pristine platinum (111) substrate, Ni atom (in C3NiO3; bonded to 3 C, and to 3 Pt of the surface) of the adsorbed product of the step Ni(CO)4 → Ni(CO)3* + CO*, adsorbate coverage of 0.94 per nm²
functional: r2SCAN+rVV10
remark: the program warned about the relaxation's electronic state; the product may have lower forms
shortest bond length Ni-C: 1.76 Å
longest bond length Ni-C: 1.92 Å
shortest bond length Ni-Pt (to the surface): 2.55 Å
longest bond length Ni-Pt (to the surface): 2.59 Å
height above the adsorbate-free surface's top heavy atom: 2.1 Å